DFT results

Formula; Symmetry; Theory; Result
Pb3O2(OH)Cl; Pmc21; r2SCAN+rVV10; "n(Pb 6s) per atom summed over filled states 1.7; occupied Pb 6s band center relative to the valence band maximum -5.82 eV; n(Pb 6p) per atom summed over filled states 1.1; occupied Pb 6p band center relative to the valence band maximum -2.67 eV; n(O 2p) per atom summed over filled states 4.9; occupied O 2p band center relative to the valence band maximum -2.73 eV"
Ni8GaAs2; C2/m; DFT (r2SCAN); density of states at the Fermi energy 0.68 per eV per atom
ScAgSn; P63mc; DFT (r2SCAN); "n(Sn 5p) per atom summed over filled states 3.5; barycentre of the filled part of the Sn 5p band referenced to the Fermi energy -2.86 eV"
AgBiSBr2; Cmcm; r2SCAN+rVV10; "avg. Bader charge (Ag) 0.50 e; avg. Bader charge (Bi) 1.41 e; avg. Bader charge (S) -0.78 e; avg. Bader charge (Br) -0.57 e"
Mg2RuAl; P4mm; DFT (r2SCAN); "unscreened Drude plasma frequency ħω_p 4.71 eV; lowest unscreened intraband plasma energy over electric-field directions 4.55 eV; lowest plasmon frequency 16.35 eV; localized surface plasmon resonance quality factor −ε1/ε2 at 633 nm 0.04; total solar absorptance of an opaque surface 46 %; T_vis of a 10 nm film 25 %"
Y2NiCoO6; R-3; r2SCAN+U; "depth of the other spin channel's band edge below the valence band maximum 0.75 eV; opposite-spin CBM relative to the overall CBM 0.48 eV"
Ca2ScPuO6; P21/c; r2SCAN+U; saturation magnetic polarisation Js 0.27 T
CaRhBi; Pnma; DFT (r2SCAN); "zz component of the Bi electric-field-gradient tensor in its principal axis system 30.0 ×10²¹ V/m²; ηQ(Bi) 0.01; modulus of the bismuth nuclear quadrupole coupling e²Qq/h 306 MHz; highest NQR transition frequency for Bi 51.0 MHz"
Tl3La2UTe6; C2/m; r2SCAN+rVV10 shifted to the HSE06 gap; "n (λ = 589 nm, E at 41° to b) 2.89; principal refractive index at 589 nm (41° from a) 2.94; refractive index n for 589 nm light polarised normal to (001) 3.18"
V4Mo3Mn; P4/mmm; DFT (r2SCAN); "avg. Bader charge (V) 0.63 e; avg. Bader charge (Mo) -0.67 e; avg. Bader charge (Mn) -0.49 e"
CoSbP; P21/c; DFT (r2SCAN); "effective mass of holes in the [10−1] direction 0.21 m_e; b-axis hole effective mass 0.41 m_e; effective mass of holes in the [101] direction 1.5 m_e"
Ti3VS4; P2/m; DFT (r2SCAN); volume per atom 15.3 Å^3/atom